Calculated properties

compound & symmetry & case & functional & remark & specific surface energy [J/m2] \\
\hline
monoclinic Ta₂As₃P & Cm & (010) surface, 10.0 Å slab & DFT-r2SCAN & doubtful: it includes the strain energy of another functional's geometry & 1.82 \\